DFT results

compound, symmetry, system, method, remark, result
HCOOH* dissociating to HCOO* + H* on Ru(10-15) at 2.4 Me-amd/nm², -, "1.69 nm² cell, Me-amd: N,N'-dimethylacetamidinate", harmonic transition-state theory on r²SCAN+rVV10//rev-vdW-DF2, the same calculation in rev-vdW-DF2 missed its lab check on clean surfaces' barriers; any barrier to entering the layer is left out, "log10 of the reaction probability per collision from the gas (300 °C, if the layer doesn't block it) 0.0"
amorphous In-Ga oxide (In:Ga = 2:1), -, "In atom (bonded to 6 O; 3.16 Å from the defect) at interstitial H (charge -1; as H on metal; nearest metals In at 1.8 Å, In at 2.3 Å, Ga at 2.5 Å, In at 3.2 Å and Ga at 3.5 Å)", HSE06 on r²SCAN geometries, "such values missed their lab check, which had only other elements; a learned potential made the glass; usually not the lowest form at this charge", quadrupole coupling C_Q of ¹¹⁵In 227 MHz
monoclinic hafnium oxide, #14, "Ba_Hf–F_O center, charge -1, on the O site with 3 Hf at 2.04 to 2.14 Å", r2SCAN, -, Bader charge of O (one atom 4.7 Å from the defect's centre) -1.33 e; Bader charge of O (one atom 5.0 Å from the defect's centre) -1.29 e
transition state for diffusion of C into the Al-terminated θ-CuAl2(001) surface, -, "1.4 C atoms/nm², between its most stable site on the surface and that up to 2.15 Å deep", rev-vdW-DF2, the highest saddle may be that of a move along the surface, height of C above the clean surface's top atoms 0.68 Å; Bader charge of C -1.79 e
amorphous oxide of Ga and Zn in the atomic ratio 1:1, -, "O atom (bonded to 2 Ga and 1 Zn; to 2 Ga and 2 Zn without the defect; 3.47 Å from the defect) at interstitial H (charge +1; as a hydroxyl; nearest metals Ga at 2.4 Å, Zn at 2.6 Å, Zn at 2.9 Å, Ga at 3.2 Å and Zn at 3.2 Å)", r2SCAN, such values missed their lab check; a learned potential made the glass; includes a lasting rearrangement of the glass, quadrupole coupling C_Q of ¹⁷O 4.80 MHz; field-gradient asymmetry η 0.78
"H elimination from adsorbed Rh(hfac)(CO)2, Rh(hfac)(CO)2* → Rh(CF3C(O)CC(CF3)O)(CO)2* + H*, on Rh(211) at an O precoverage of 5.6 nm⁻²", -, "1.78 nm² cell, hfac: hexafluoroacetylacetonate", harmonic transition-state theory on rev-vdW-DF2, "this method missed its lab check on clean surfaces' barriers; may be too fast, as any rise to the separated fragments isn't counted", "log10 of the forward rate constant in s⁻¹ (200 °C) -0.5; log10 of the forward rate constant in s⁻¹ (300 °C) 1.9; log10 of the forward rate constant in s⁻¹ (400 °C) 3.6; log10 of the reaction probability per collision from the gas (300 °C, if the layer doesn't block it) 0.0"
amorphous oxide of In and Zn in the atomic ratio 1:1, -, "O atom (bonded to 1 In and 2 Zn; 2.84 Å from the defect) at an O vacancy holding one H (charge +1; as H on metal; the missing O was bonded to 1 In and 3 Zn; nearest metals In at 1.8 Å, Zn at 2.1 Å, Zn at 2.3 Å, Zn at 3.1 Å and Zn at 3.3 Å)", r2SCAN, such values missed their lab check; a learned potential made the glass; includes a lasting rearrangement of the glass, quadrupole coupling C_Q of ¹⁷O 3.46 MHz; field-gradient asymmetry η 0.84
amorphous oxide of In and Zn in the atomic ratio 5:1, -, "In atom (bonded to 6 O at 2.02 to 2.46 Å), defect-free, quenched sample 3", HSE06 on r²SCAN geometries, "such values missed their lab check, which had only other elements; a learned potential made the glass", quadrupole coupling C_Q of ¹¹⁵In 347 MHz